Formula & Space group & Case & Theory & Remark & Result \\
\hline
RuPtNi4Si6 & Pmm2 & - & SevenNet-l3i5 (machine-learned potential) & doubtful: it relaxed to a cell whose proportions differ from the given one's by over 8% & shear modulus (Hill average) 56.48 GPa; Young's modulus (Hill average) 154.6 GPa; Poisson's ratio (Hill average) 0.369; longitudinal speed of sound in a polycrystal 5.849 km/s; transverse speed of sound in a polycrystal 2.666 km/s; elastic Debye temperature 388.8 K \\
Rb2CoF4 & I4/mmm & - & r2SCAN-L & - & density of states within about 0.2 eV of the Fermi level 0.639 states/eV per atom; spin polarisation near the Fermi level -100 %; largest spin moment on one atom 2.696 μB \\
Fe3Co4Si2 & P-3m1 & - & DFT-PBEsol & - & volume 10.7 Å³ per atom \\
gamma-TeO2 & - & +2.25% shear strain between [010] and [100] & DFT-HSE06 & - & mean distance to the nearest neighbour 1.863 Å; shortest distance from Te to its first shell of neighbours 1.849 Å; longest distance from Te to its first shell of neighbours 2.150 Å \\
ZrRuFeGe & No. 216 & - & DFT-r2SCAN & - & shear modulus (Hill average) 103.2 GPa; Young's modulus (Hill average) 266.3 GPa; elastic constant C11 362.2 GPa; elastic constant C12 135.9 GPa; elastic constant C44 97.07 GPa \\
ordered NiGe0.5Si0.5 & No. 129 & +3% biaxial strain in the (001) plane, other dimensions held & DFT-PBEsol & doubtful & density of states within about 0.2 eV of the Fermi level 0.328 states/eV per atom; energy relative to the unstrained cell 22.50 meV/atom \\
Zr3Se & No. 63 & +4.5% uniaxial strain along [010] & DFT-r2SCAN & - & longest distance from Se to its first shell of neighbours 3.109 Å; mean transverse strain -1.206 % \\
Ba3GeAlSn2 & No. 44 & - & DFT-r2SCAN & - & volume 35.1 Å³ per atom \\